Calculated properties

We ran r²SCAN+rVV10 on monoclinic MgPd5P4 (P21/c, #14) and found that its E_f is -0.49 eV/atom.
When monoclinic ScRu3Ge (P21/m, #11) is calculated with r²SCAN, the net magnetization is 0.00 Bohr magnetons per atom.
When tetragonal Ni3Pd4Zn (P4/mmm, #123) is calculated with GGA-PBEsol, the incompressibility is 197 GPa.
We ran r²SCAN on tetragonal CaFeGe (P4/nmm, #129) and found that its E_f is -0.41 eV/atom.
We ran r²SCAN on CaZrSe3 (Pnma) and found that its E_f is -1.81 eV/atom.
When the tetragonal Cu3AsTe4 (112) surface (I-42m, #121) is calculated with r²SCAN+rVV10, the E_surf is 0.45 J/m2.
We ran r²SCAN on Y4B3 (C2/m) and found that its density ρ is 4.53 g cm⁻³, its decomposition energy (negative if stable) is 54 meV per atom, its atomisation energy per atom is 5.36 eV/atom and its Fermi-level density of states is 0.55 per eV per atom.
When triclinic Na3SrCrW2ReO12 (P1, #1) is calculated with r²SCAN+U, the shear modulus of elasticity is 102 GPa and the E-modulus is 251 GPa.
We ran r²SCAN on monoclinic Zn2MoTc2N6 (Cm, #8) and found that its shear modulus of elasticity is 90.7 GPa and its E-modulus is 240 GPa.
When monoclinic Hg2ZnO3 (Cc, #9) is calculated with r²SCAN+rVV10, the volume is 14.8 Å^3/atom.
We ran r²SCAN on orthorhombic Mn2PN3 (Cmc21, #36) and found that its volume is 11.0 Å^3/atom.
When hexagonal Mg3SbP (P63cm, #185) is calculated with HSE06+D3, the computed VBM–CBM gap is 2.08 eV.